Relaxed structures from a DFT study of Zr(cyclo[C(CH3)CHCCHCH]) adsorbed on Al-terminated D023-ZrAl3(110)

They can include metastable forms and reference structures, such as a clean host or a free molecule. Learned potentials proposed many of the starting structures, and made any amorphous part.

A slab (Al66C6H6Zr19), relaxed in rev-vdW-DF2 with the first 48 atoms held:
97
Lattice="12.1265 0 0 -0.2084 12.1247 0 0 0 27.5" pbc="T T F"
Al 6.063 0 6
Al 0.993 1.01 6
Al 8.05 2.021 6
Al 2.979 3.031 6
Al 10.036 4.042 6
Al 4.966 5.052 6
Al -0.104 6.062 6
Al 6.952 7.073 6
Al 1.882 8.083 6
Al 8.938 9.094 6
Al 3.869 10.104 6
Al 10.925 11.114 6
Al 3.529 0.505 7.417
Zr 10.662 1.439 7.417
Zr 5.437 2.602 7.417
Al 0.444 3.537 7.417
Al 7.502 4.546 7.417
Zr 2.508 5.481 7.417
Zr 9.41 6.644 7.417
Al 4.416 7.579 7.417
Al 11.474 8.588 7.417
Zr 6.481 9.523 7.417
Zr 1.256 10.685 7.417
Al 8.389 11.62 7.417
Al 6.063 0 8.834
Al 0.993 1.01 8.834
Al 8.05 2.021 8.834
Al 2.979 3.031 8.834
Al 10.036 4.042 8.834
Al 4.966 5.052 8.834
Al -0.104 6.062 8.834
Al 6.952 7.073 8.834
Al 1.882 8.083 8.834
Al 8.938 9.094 8.834
Al 3.869 10.104 8.834
Al 10.925 11.114 8.834
Zr 3.451 0.581 10.25
Al 10.584 1.516 10.25
Al 5.515 2.525 10.25
Zr 0.522 3.46 10.25
Zr 7.423 4.623 10.25
Al 2.43 5.558 10.25
Al 9.488 6.567 10.25
Zr 4.495 7.502 10.25
Zr 11.396 8.665 10.25
Al 6.403 9.599 10.25
Al 1.334 10.608 10.25
Zr 8.467 11.543 10.25
Al 6.055 0.004 11.562
Al 10.065 4.047 11.619
Al -0.102 6.063 11.578
Al 1.884 8.078 11.588
Al 3.863 10.095 11.583
Al 1.006 1.022 11.716
Al 8.054 2.003 11.653
Al 2.978 3.021 11.716
Al 4.982 5.062 11.728
Al 6.94 7.066 11.72
Al 8.955 9.094 11.719
Al 10.909 11.099 11.72
Zr 10.666 1.445 13.033
Zr 6.474 9.53 13.034
Zr 5.442 2.599 13.079
Al 7.526 4.495 13.059
Zr 2.529 5.482 13.064
Zr 9.403 6.622 13.09
Zr 1.262 10.674 13.053
Al 3.45 0.581 13.428
Al 0.493 3.494 13.382
Al 4.487 7.52 13.364
Al 11.399 8.651 13.431
Al 8.442 11.573 13.371
Al -0.082 6.076 14.222
Al 1.892 8.083 14.242
Al 3.866 10.104 14.234
Al 5.83 12.104 14.194
Al 10.061 4.029 14.312
Al 0.983 1.034 14.531
Al 8.084 1.902 14.516
Al 2.943 3.042 14.542
Al 10.901 11.117 14.537
Al 6.925 7.155 14.627
Al 8.919 9.141 14.553
Al 5.026 5.066 14.672
Zr 7.646 4.623 15.804
C 7.808 2.336 16.446
H 5.561 2.407 16.597
C 6.526 2.753 16.963
H 9.861 2.915 17.177
C 8.781 3.028 17.257
C 6.696 3.705 18.002
C 8.103 3.88 18.171
H 4.659 4.348 18.285
C 5.614 4.328 18.829
H 8.566 4.532 18.915
H 5.863 5.359 19.121
H 5.459 3.752 19.756

A slab (Al66C6H6Zr19), relaxed in rev-vdW-DF2 with the first 48 atoms held:
97
Lattice="12.1265 0 0 -0.2084 12.1247 0 0 0 27.5" pbc="T T F"
Al 6.063 0 6
Al 0.993 1.01 6
Al 8.05 2.021 6
Al 2.979 3.031 6
Al 10.036 4.042 6
Al 4.966 5.052 6
Al -0.104 6.062 6
Al 6.952 7.073 6
Al 1.882 8.083 6
Al 8.938 9.094 6
Al 3.869 10.104 6
Al 10.925 11.114 6
Al 3.529 0.505 7.417
Zr 10.662 1.439 7.417
Zr 5.437 2.602 7.417
Al 0.444 3.537 7.417
Al 7.502 4.546 7.417
Zr 2.508 5.481 7.417
Zr 9.41 6.644 7.417
Al 4.416 7.579 7.417
Al 11.474 8.588 7.417
Zr 6.481 9.523 7.417
Zr 1.256 10.685 7.417
Al 8.389 11.62 7.417
Al 6.063 0 8.834
Al 0.993 1.01 8.834
Al 8.05 2.021 8.834
Al 2.979 3.031 8.834
Al 10.036 4.042 8.834
Al 4.966 5.052 8.834
Al -0.104 6.062 8.834
Al 6.952 7.073 8.834
Al 1.882 8.083 8.834
Al 8.938 9.094 8.834
Al 3.869 10.104 8.834
Al 10.925 11.114 8.834
Zr 3.451 0.581 10.25
Al 10.584 1.516 10.25
Al 5.515 2.525 10.25
Zr 0.522 3.46 10.25
Zr 7.423 4.623 10.25
Al 2.43 5.558 10.25
Al 9.488 6.567 10.25
Zr 4.495 7.502 10.25
Zr 11.396 8.665 10.25
Al 6.403 9.599 10.25
Al 1.334 10.608 10.25
Zr 8.467 11.543 10.25
Al 6.063 0.003 11.578
Al 8.044 2.022 11.588
Al 10.028 4.036 11.583
Al -0.099 6.055 11.563
Al 3.874 10.133 11.617
Al 1.005 1.024 11.716
Al 2.969 3.03 11.717
Al 4.976 5.069 11.728
Al 6.946 7.061 11.72
Al 1.864 8.088 11.653
Al 8.939 9.11 11.719
Al 10.91 11.099 11.72
Zr 9.418 6.636 13.035
Zr 1.262 10.689 13.032
Zr 10.651 1.446 13.054
Zr 5.438 2.624 13.064
Zr 2.507 5.487 13.082
Al 4.366 7.604 13.057
Zr 6.46 9.517 13.089
Al 3.485 0.553 13.382
Al 0.522 3.46 13.428
Al 7.442 4.616 13.363
Al 11.427 8.64 13.371
Al 8.455 11.546 13.431
Al 6.078 0.024 14.221
Al 8.049 2.031 14.242
Al 10.037 4.04 14.234
Al 12.003 6.037 14.196
Al 3.857 10.131 14.308
Al 1.017 1.001 14.531
Al 2.992 2.995 14.544
Al 1.762 8.111 14.516
Al 10.928 11.091 14.537
Al 7.034 7.046 14.626
Al 8.986 9.075 14.553
Al 4.978 5.112 14.677
Zr 4.492 7.732 15.798
C 2.203 7.866 16.449
H 2.333 5.628 16.645
C 2.651 6.609 16.991
H 2.735 9.95 17.132
C 2.881 8.875 17.231
C 3.611 6.845 18.009
C 3.756 8.255 18.167
H 4.133 6.089 18.594
H 4.95 9.937 18.81
C 4.623 8.951 19.173
H 5.516 8.359 19.42
H 4.069 9.116 20.111

A slab (Al66C6H6Zr19), relaxed in rev-vdW-DF2 with the first 48 atoms held:
97
Lattice="12.1265 0 0 -0.2084 12.1247 0 0 0 27.5" pbc="T T F"
Al 6.063 0 6
Al 0.993 1.01 6
Al 8.05 2.021 6
Al 2.979 3.031 6
Al 10.036 4.042 6
Al 4.966 5.052 6
Al -0.104 6.062 6
Al 6.952 7.073 6
Al 1.882 8.083 6
Al 8.938 9.094 6
Al 3.869 10.104 6
Al 10.925 11.114 6
Al 3.529 0.505 7.417
Zr 10.662 1.439 7.417
Zr 5.437 2.602 7.417
Al 0.444 3.537 7.417
Al 7.502 4.546 7.417
Zr 2.508 5.481 7.417
Zr 9.41 6.644 7.417
Al 4.416 7.579 7.417
Al 11.474 8.588 7.417
Zr 6.481 9.523 7.417
Zr 1.256 10.685 7.417
Al 8.389 11.62 7.417
Al 6.063 0 8.834
Al 0.993 1.01 8.834
Al 8.05 2.021 8.834
Al 2.979 3.031 8.834
Al 10.036 4.042 8.834
Al 4.966 5.052 8.834
Al -0.104 6.062 8.834
Al 6.952 7.073 8.834
Al 1.882 8.083 8.834
Al 8.938 9.094 8.834
Al 3.869 10.104 8.834
Al 10.925 11.114 8.834
Zr 3.451 0.581 10.25
Al 10.584 1.516 10.25
Al 5.515 2.525 10.25
Zr 0.522 3.46 10.25
Zr 7.423 4.623 10.25
Al 2.43 5.558 10.25
Al 9.488 6.567 10.25
Zr 4.495 7.502 10.25
Zr 11.396 8.665 10.25
Al 6.403 9.599 10.25
Al 1.334 10.608 10.25
Zr 8.467 11.543 10.25
Al 6.071 0.005 11.583
Al 8.055 2.019 11.588
Al 10.036 4.039 11.578
Al 12.017 6.033 11.617
Al 3.863 10.111 11.563
Al 1.003 1.011 11.717
Al 2.968 3.017 11.716
Al 4.981 5.067 11.72
Al 6.952 7.056 11.719
Al 1.901 8.078 11.653
Al 8.945 9.105 11.72
Al 10.914 11.097 11.729
Zr 2.502 5.477 13.032
Zr 6.473 9.53 13.034
Zr 10.662 1.417 13.064
Zr 5.448 2.596 13.054
Zr 9.43 6.649 13.089
Al 11.524 8.563 13.058
Zr 1.258 10.679 13.082
Al 3.451 0.582 13.428
Al 0.488 3.488 13.382
Al 7.436 4.62 13.431
Al 4.464 7.526 13.371
Al 8.449 11.55 13.363
Al 6.063 0.002 14.234
Al 8.05 2.01 14.242
Al 10.021 4.017 14.221
Al 3.888 10.129 14.196
Al -0.093 6.035 14.307
Al 0.981 1.046 14.544
Al 2.955 3.041 14.531
Al 4.962 5.075 14.537
Al 2.002 8.055 14.516
Al 6.905 7.091 14.553
Al 8.857 9.12 14.626
Al 10.913 11.052 14.678
Zr 11.398 8.431 15.799
C 1.561 8.295 16.45
H 1.43 10.533 16.652
C 1.112 9.55 16.996
H 1.029 6.208 17.126
C 0.883 7.283 17.229
C 0.153 9.31 18.013
C 0.009 7.899 18.168
H 11.758 10.065 18.602
H 10.964 6.206 18.816
C 11.27 7.2 19.172
H 10.364 7.779 19.403
H 11.816 7.055 20.119

A slab (Al66C6H6Zr19), relaxed in rev-vdW-DF2 with the first 48 atoms held:
97
Lattice="12.1265 0 0 -0.2084 12.1247 0 0 0 27.5" pbc="T T F"
Al 6.063 0 6
Al 0.993 1.01 6
Al 8.05 2.021 6
Al 2.979 3.031 6
Al 10.036 4.042 6
Al 4.966 5.052 6
Al -0.104 6.062 6
Al 6.952 7.073 6
Al 1.882 8.083 6
Al 8.938 9.094 6
Al 3.869 10.104 6
Al 10.925 11.114 6
Al 3.529 0.505 7.417
Zr 10.662 1.439 7.417
Zr 5.437 2.602 7.417
Al 0.444 3.537 7.417
Al 7.502 4.546 7.417
Zr 2.508 5.481 7.417
Zr 9.41 6.644 7.417
Al 4.416 7.579 7.417
Al 11.474 8.588 7.417
Zr 6.481 9.523 7.417
Zr 1.256 10.685 7.417
Al 8.389 11.62 7.417
Al 6.063 0 8.834
Al 0.993 1.01 8.834
Al 8.05 2.021 8.834
Al 2.979 3.031 8.834
Al 10.036 4.042 8.834
Al 4.966 5.052 8.834
Al -0.104 6.062 8.834
Al 6.952 7.073 8.834
Al 1.882 8.083 8.834
Al 8.938 9.094 8.834
Al 3.869 10.104 8.834
Al 10.925 11.114 8.834
Zr 3.451 0.581 10.25
Al 10.584 1.516 10.25
Al 5.515 2.525 10.25
Zr 0.522 3.46 10.25
Zr 7.423 4.623 10.25
Al 2.43 5.558 10.25
Al 9.488 6.567 10.25
Zr 4.495 7.502 10.25
Zr 11.396 8.665 10.25
Al 6.403 9.599 10.25
Al 1.334 10.608 10.25
Zr 8.467 11.543 10.25
Al 6.059 -0.001 11.584
Al 8.051 2.021 11.579
Al 12.017 6.073 11.61
Al 1.872 8.077 11.58
Al 3.864 10.099 11.587
Al 1.004 1.013 11.705
Al 2.989 3.036 11.708
Al 10.022 4.04 11.658
Al 4.979 5.073 11.721
Al 6.942 7.057 11.724
Al 8.951 9.109 11.722
Al 10.912 11.107 11.712
Zr 9.417 6.64 13.046
Zr 6.466 9.533 13.045
Zr 10.664 1.442 13.075
Zr 5.439 2.604 13.052
Al 0.473 3.499 13.065
Zr 2.486 5.501 13.075
Zr 1.252 10.701 13.06
Al 7.482 4.583 13.4
Al 4.484 7.514 13.429
Al 11.409 8.652 13.378
Al 8.44 11.566 13.403
Al 3.426 0.613 13.459
Al 6.052 0.002 14.232
Al 8.046 2.021 14.227
Al 1.891 8.127 14.224
Al 3.867 10.125 14.235
Al 12.019 6.117 14.279
Al 10.087 4.029 14.394
Al 5.021 5.052 14.541
Al 6.95 7.052 14.535
Al 8.941 9.103 14.527
Al 10.882 11.07 14.516
Al 3.019 3.094 14.595
Al 0.989 0.874 14.822
Zr 0.535 3.679 15.809
C 0.722 1.486 16.7
H 10.598 1.557 16.789
C 11.553 1.939 17.148
H 2.755 2.162 17.412
C 1.674 2.281 17.441
C 11.694 2.998 18.081
C 0.968 3.217 18.249
H 9.647 3.648 18.244
C 10.59 3.703 18.806
H 1.409 3.954 18.922
H 10.825 4.763 18.979
H 10.42 3.24 19.792

A slab (Al66C6H6Zr19), relaxed in rev-vdW-DF2 with the first 48 atoms held:
97
Lattice="12.1265 0 0 -0.2084 12.1247 0 0 0 27.5" pbc="T T F"
Al 6.063 0 6
Al 0.993 1.01 6
Al 8.05 2.021 6
Al 2.979 3.031 6
Al 10.036 4.042 6
Al 4.966 5.052 6
Al -0.104 6.062 6
Al 6.952 7.073 6
Al 1.882 8.083 6
Al 8.938 9.094 6
Al 3.869 10.104 6
Al 10.925 11.114 6
Al 3.529 0.505 7.417
Zr 10.662 1.439 7.417
Zr 5.437 2.602 7.417
Al 0.444 3.537 7.417
Al 7.502 4.546 7.417
Zr 2.508 5.481 7.417
Zr 9.41 6.644 7.417
Al 4.416 7.579 7.417
Al 11.474 8.588 7.417
Zr 6.481 9.523 7.417
Zr 1.256 10.685 7.417
Al 8.389 11.62 7.417
Al 6.063 0 8.834
Al 0.993 1.01 8.834
Al 8.05 2.021 8.834
Al 2.979 3.031 8.834
Al 10.036 4.042 8.834
Al 4.966 5.052 8.834
Al -0.104 6.062 8.834
Al 6.952 7.073 8.834
Al 1.882 8.083 8.834
Al 8.938 9.094 8.834
Al 3.869 10.104 8.834
Al 10.925 11.114 8.834
Zr 3.451 0.581 10.25
Al 10.584 1.516 10.25
Al 5.515 2.525 10.25
Zr 0.522 3.46 10.25
Zr 7.423 4.623 10.25
Al 2.43 5.558 10.25
Al 9.488 6.567 10.25
Zr 4.495 7.502 10.25
Zr 11.396 8.665 10.25
Al 6.403 9.599 10.25
Al 1.334 10.608 10.25
Zr 8.467 11.543 10.25
Al 6.067 0.003 11.587
Al 8.047 2.018 11.585
Al 10.034 4.045 11.577
Al 1.882 8.083 11.612
Al 3.875 10.104 11.579
Al 0.984 1.003 11.678
Al 2.969 3.001 11.718
Al 5.002 5.069 11.735
Al -0.104 6.067 11.655
Al 6.951 7.066 11.709
Al 8.954 9.106 11.724
Al 10.905 11.096 11.72
Zr 10.646 1.455 13.048
Zr 5.444 2.599 13.048
Zr 2.519 5.479 12.986
Zr 1.266 10.676 13.038
Zr 9.425 6.632 13.056
Zr 6.473 9.532 13.053
Al 3.457 0.58 13.402
Al 0.537 3.471 13.378
Al 7.428 4.616 13.413
Al 4.467 7.519 13.388
Al 11.419 8.638 13.373
Al 8.455 11.557 13.417
Al 6.058 0.013 14.241
Al 8.035 2.03 14.236
Al 10.025 4.041 14.226
Al 3.878 10.116 14.239
Al 1.855 8.152 14.307
Al 11.991 6.076 14.424
Al 0.963 0.976 14.463
Al 6.942 7.072 14.522
Al 8.968 9.101 14.547
Al 10.915 11.09 14.543
Al 4.977 5.042 14.596
Al 3.023 2.986 14.723
Zr 2.385 5.713 15.896
C 2.549 3.437 16.603
H 0.291 3.491 16.569
C 1.223 3.856 17.002
H 4.531 4.064 17.477
C 3.447 4.169 17.462
C 1.301 4.832 18.026
H 11.368 5.455 18.112
C 2.688 5.045 18.289
C 0.151 5.483 18.729
H 3.085 5.731 19.04
H 0.364 6.533 18.979
H -0.066 4.96 19.674
